We ran r²SCAN on PdPt4Cd4 (space group I4/mmm) and found that its magnetic moment is 0.0 μB per atom.

We ran r²SCAN on Li2CaSnSe4 (space group I-42m) and found that its electronic permittivity is 5.63, its lowest optical vibration at Γ is 79 cm⁻¹ and its highest vibration at Γ, with the longitudinal shift is 397 cm⁻¹.

We ran r²SCAN on LiAu2Ga (space group P4/mmm) and found that its magnetic moment is 0.0 μB per atom.

We ran HSE06 on CsSrGaH6 (space group F-43m) and found that its calculated band gap is 2.7 eV.

When RbSe (space group P-62m) is calculated with r²SCAN+rVV10, the static dielectric constant is 5.

We ran derived from harmonic phonons (r²SCAN+U, with PBEsol+U's Born charges) on Li2NiCoO4 (space group P2/c) and found that its harmonic heat capacity per volume at 298 K by r2SCAN+U is 3.68 MJ/(m³·K).

When B2 LuAu (space group Pm-3m) (compare: structure) is calculated with PBEsol, the band gap in PBEsol is 0.00 eV. When LuAu (Pm-3m) is measured, the band gap is 0 eV (CsCl type, a metal, no gap).

We ran r²SCAN on Li2Al3O4N (space group R-3m) and found that its depth of absorption at 30.4 nm by TDDFT is 23.9 nm, its depth of absorption at 58.4 nm by TDDFT is 4.8 nm, its reflectance at 30.4 nm by TDDFT is 1.04 % and its reflectance at 58.4 nm by TDDFT is 34.3 %.